{"formula": "La2Cu2GeSn", "sg": "P-6m2", "xc": "HSE06", "volume [Å³/atom]": 23.7}
{"formula": "PdNi2InSb", "sg": "P3m1", "case": "under an applied pressure of 5 GPa", "xc": "HSE06", "lowest optical phonon at the zone centre (negative if imaginary) [cm⁻¹]": 94.07}
{"formula": "TaCoGe", "sg": "P4/nmm", "case": "ε = +1.5% along [001], all other strain components zero", "xc": "LDA", "density of states within about 0.2 eV of the Fermi level [states/eV per atom]": 0.463}
{"formula": "Hg3S2Se", "sg": "Imm2", "xc": "PET-MAD-S 1.6 (machine-learned potential)", "volume [Å³/atom]": 27.3}
{"formula": "Ti2CuAl", "sg": "Amm2", "xc": "vdW-DF3-opt2", "energy of formation [eV/atom]": -0.20}
{"formula": "HfPb2GeO8", "sg": "Pmmm", "xc": "PET-MAD-S 1.6 (machine-learned potential)", "lowest optical phonon at the zone centre (negative if imaginary) [cm⁻¹]": 53.29, "mean lattice thermal conductivity at 300 K [W/(m K)]": 8.655, "mean lattice thermal conductivity at 300 K with a single isotope of each element [W/(m K)]": 8.688}
{"formula": "MnRhPtAl", "sg": "F-43m", "case": "keeping the MnCoPtAl lattice", "xc": "MACE-MPA-0 (machine-learned potential)", "lowest optical phonon at the zone centre (negative if imaginary) [cm⁻¹]": 165.4}
{"formula": "Al6Sn5", "sg": "R-3c", "xc": "HSE06", "energy of formation [eV/atom]": 0.13}
{"formula": "YCo2Ge2", "sg": "Fmmm", "xc": "HISS", "computed band gap [eV]": 0.00}
{"formula": "černýite (Cu2CdSnS4)", "xc": "HSE06", "computed band gap [eV]": 1.19, "experimental value": "band gap 1.38 eV (tetragonal)"}
{"formula": "Ba2AgAuP2", "sg": "P-6m2", "xc": "PBEsol", "energy of formation [eV/atom]": -0.86}
{"formula": "Sc4IrPd3", "sg": "P4/mmm", "xc": "vdW-DF3-opt1", "volume [Å³/atom]": 17.2}